DFT results

| Formula | Symmetry | Case | Method | Remark | Result |
|---|---|---|---|---|---|
| Cr4InGeC2 | P-6m2 | - | rMS-RPBEl | - | mean density of states in a window of roughly ±0.4 eV centred on E_F 0.897 states/eV per atom |
| (11-20) AlB3P2As2 surface | P3m1 | 5.1 Å thin film | r2SCAN meta-GGA | - | E_vac − E_VBM 5.47 eV |
| cesium zinc fluoride Cs2ZnF5 | P4/mmm | point defect Va_Cs (q = 0), simulation box of 32 atoms | r²SCAN+SOC | doubtful: the average over energy may be far from the value at the Fermi level itself, and can even change the other way | mean density of states in a window of roughly ±0.4 eV centred on E_F 0.575 states/eV per atom |
| cesium zinc arsenide CsZnAs | P-6m2 | - | PBEsol+D3 | doubtful: it includes the strain energy of another functional's geometry | ΔE_f -0.42 eV per atom |